First-principles data

compound & case & method & remark & electronic free energy relative to AbbA BccB stacking with 3×10¹³ holes per cm² [meV per unit cell] & electronic free energy relative to AbbA BccB stacking with 1×10¹³ holes per cm² [meV per unit cell] & electronic free energy relative to AbbA BccB stacking with 0.3×10¹³ holes per cm² [meV per unit cell] & electronic free energy relative to AbbA BccB stacking with no carriers [meV per unit cell] & electronic free energy relative to AbbA BccB stacking with 0.3×10¹³ electrons per cm² [meV per unit cell] & electronic free energy relative to AbbA BccB stacking with 1×10¹³ electrons per cm² [meV per unit cell] \\
\hline
double-layer InSe with no interlayer rotation at the halfway point of the slip between AbbA BccB and AbbA CaaC stacking orders & sites lettered from the bottom, anions in capitals, doped by two symmetric gates, carriers at 300 K, atoms held fixed & LDA & not checked against measurements & 21.50 & 21.40 & 21.26 & 21.19 & 21.20 & 21.16 \\
a parallel bilayer of GaS midway between AbbA BccB and AbbA CaaC stacking & sites lettered from the bottom, anions in capitals, doped by two symmetric gates, carriers at 300 K, atoms held fixed & r²SCAN+rVV10 & not checked against measurements & 13.76 & 13.48 & 13.31 & 13.23 & 13.26 & 13.29 \\
double-layer GaSe with no interlayer rotation at the halfway point of the slip between AbbA BccB and AbbA CaaC stacking orders & sites lettered from the bottom, anions in capitals, doped by two symmetric gates, carriers at 300 K, atoms held fixed & LDA & not checked against measurements & 15.50 & 15.01 & 14.76 & 14.64 & 14.66 & 14.75 \\